{"formula": "Zr2BN", "sg": "Cmcm, No. 63", "case": "(001) facet, 8.0 Å thick film", "xc": "r2SCAN meta-GGA", "density of states within about 0.2 eV of the Fermi energy [states/eV per atom]": 0.555}
{"formula": "YbPd2Si2", "sg": "I4/mmm", "case": "neutral H interstitial, 25-atom cell", "xc": "DFT (PBEsol)", "density of states within about 0.4 eV of the Fermi energy [states/eV per atom]": 0.486}